We ran r2SCAN on Be17Tc2 (space group R-3m, No. 166) and found that its calculated band gap is 0.00 eV.